| compound | space group | case | method | remark | result |
|---|---|---|---|---|---|
| MgSc<sub>2</sub>Zr | Pmmm, #47 | - | MS-B86bl | doubtful: the average over energy may be far from the value at the Fermi level itself, and can even change the other way | density of states within about 0.2 eV of the Fermi energy 1.542 states/eV per atom |
| PdTa | P4/nmm, #129 | +1.6% uniaxial strain along [100] | DFT (PBEsol) | - | density of states within about 0.2 eV of the Fermi energy 0.561 states/eV per atom; average v<sub>F</sub> 4.393 10⁵ m/s; energy difference ΔE with respect to the unstrained lattice 1.453 meV atom⁻¹; uniaxial stress (tension positive) 1.619 GPa |
| In3GaTe6 | R3 | - | hybrid DFT (HSE06) | - | density of states within about 0.2 eV of the Fermi energy 0.105 states/eV per atom |
| AgSb3O6 | P2/m | on the lattice of AgBi3O6 | DFT (PBEsol) | - | density of states within about 0.2 eV of the Fermi energy 0.266 states/eV per atom |